Task: estimate the HSE06 result for BaPbTa15O32 (R3).
Answer: mean density of states in a window of roughly ±0.4 eV centred on E_F 0.109 states/eV per atom

Q: What does OFR2 give for a neutral missing nitrogen atom (V(N)) in Zr5C3N2 (R-3m, no. 166) (40-atom cell)?
A: The mean density of states in a window of roughly ±0.4 eV centred on E_F is 0.227 states/eV per atom.

Task: estimate the r2SCAN+D3(BJ) result for selenium-site tellurium (Te(Se)) in V2Se (P4/nmm, no. 129) (1 in 8).
Answer: mean density of states in a window of roughly ±0.4 eV centred on E_F 0.746 states/eV per atom

Q: What does optB88-vdW give for gallium-site aluminum (Al(Ga)) in Mg2RhGa (P63/mmc, no. 194) (1 in 8)?
A: The mean density of states in a window of roughly ±0.4 eV centred on E_F is 0.500 states/eV per atom.

Task: estimate the r2SCAN+SOC result for Te substituting for Se in Y2Ga2Se (R-3m) (1 in 7).
Answer: mean density of states in a window of roughly ±0.4 eV centred on E_F 0.219 states/eV per atom

Task: estimate the PBEsol result for Ba4PtPd2 (I-42d, no. 122).
Answer: mean density of states in a window of roughly ±0.4 eV centred on E_F 0.533 states/eV per atom

Task: estimate the LDA result for VMnAl2 (P4/mmm, no. 123).
Answer: mean density of states in a window of roughly ±0.4 eV centred on E_F 0.778 states/eV per atom, spin polarisation in the vicinity of the Fermi level -3.27 % and max. atomic spin moment m_s 2.154 μB

Task: estimate the rev-vdW-DF2 result for michenerite (PdBiTe).
Answer: mean density of states in a window of roughly ±0.4 eV centred on E_F 0.459 states/eV per atom

Q: What does HISS give for Sc4PtZn2Ga (R-3m, no. 166)?
A: The mean density of states in a window of roughly ±0.4 eV centred on E_F is 0.356 states/eV per atom.

Task: estimate the r2SCAN result for AuAg4Ga (Amm2, no. 38).
Answer: mean density of states in a window of roughly ±0.4 eV centred on E_F 0.261 states/eV per atom

Task: estimate the r2SCAN result for AgCu2Al4 (I4mm, no. 107).
Answer: mean density of states in a window of roughly ±0.4 eV centred on E_F 0.332 states/eV per atom

Q: What does optPBE-vdW give for cobalt-site silver (Ag(Co)) in L12 VCo3 (1 in 24)?
A: The mean density of states in a window of roughly ±0.4 eV centred on E_F is 1.053 states/eV per atom.

Task: estimate the PBEsol result for Sc3RhGa3Si2 (P31m, no. 157).
Answer: mean density of states in a window of roughly ±0.4 eV centred on E_F 0.339 states/eV per atom

Q: What does r2SCAN+rVV10 give for sulfur-site bromine (Br(S)) (site 3 of 3) in La3TiAlS7 (P63, no. 173) (1 in 14)?
A: The mean density of states in a window of roughly ±0.4 eV centred on E_F is 0.100 states/eV per atom, the total spin moment per cell is 5 μB and the max. atomic spin moment m_s is 1.511 μB.

Q: What does PBEsol give for a neutral Cu-on-Zn antisite (next to 10 Cu and 4 Zn) in Cu4Zn3 (I4/mmm) (35-atom cell)?
A: The mean density of states in a window of roughly ±0.4 eV centred on E_F is 0.277 states/eV per atom.

Q: What does LAK give for a neutral missing germanium atom (V(Ge)) (next to 2 C) in Ge2C (P21, no. 4) (24-atom cell)?
A: The mean density of states in a window of roughly ±0.4 eV centred on E_F is 0.177 states/eV per atom.